Calculated properties

## diamond cubic elemental silicon, native Si interstitial complexed with a B substitutional, charge 0, spin 1/2, about Cs symmetry, nucleus: Si with 1 B at 2.02 Å and 3 Si at 2.35 to 2.38 Å, 2.02 Å from the atom with the most spin
HSE results
remark: this charge is never the stable one; the isotropic part lacks core polarization
principal ²⁹Si hyperfine value (smallest in size): -19.5 MHz
principal ²⁹Si hyperfine value (middle in size): -20.1 MHz
principal ²⁹Si hyperfine value (largest in size): -22.5 MHz